Computed values

PdAlO2 (R-3m) by DFT (r2SCAN) => volume per atom 10.4 Å³/atom